{"formula": "amorphous gallium zinc oxide with an atomic Ga:Zn ratio of 1:2", "case": "Ga atom (with a share of the trapped electrons; neighbours O at 1.90, 1.94 and 1.97 Å; nearest metal Zn at 2.40 Å; 1.92 Å from the defect) at an O vacancy holding one H (charge -1; as H on metal; the missing O was bonded to 2 Ga and 1 Zn; nearest metals Zn at 1.8 Å, Ga at 1.9 Å, Ga at 2.1 Å, Zn at 2.7 Å and Ga at 3.4 Å)", "xc": "LAK ΔSCF on r²SCAN geometries", "remark": "not checked against measurements; a learned potential made the glass; metals trap two of the electrons, and in HSE06 such forms are almost never as stable as charge +1; without the cell's charged background, about 0.2 eV higher per unit of positive charge", "Ga 2p XPS binding energy shift vs. the mean over Ga atoms in the defect-free film [eV]": -0.57}
{"formula": "hydroxylated ZnO(10-10) surface of wurtzite with 3.0 terminal OH, 3.0 bridging OH and 3.0 H2O molecules per nm²", "case": "surface O atom (bonded to H and Zn, and to Ga of the adsorbate; accepting an H bond from O; 0.1 Å above the adsorbate-free surface's top heavy atom) beside the adsorbed product of the step O-H* + GaMe3 → O-GaMe2* + CH4, coverage 0.75 per nm²", "xc": "PBEsol ΔSCF on r²SCAN+rVV10 geometries", "remark": "its lab check passed, but had no case like this; the product may have lower forms", "BE(O 1s) relative to E_vac of the surface prior to adsorption (single-line experimental calibration) [eV]": 536.77, "O 1s binding energy shift relative to the substrate peak [eV]": 1.72}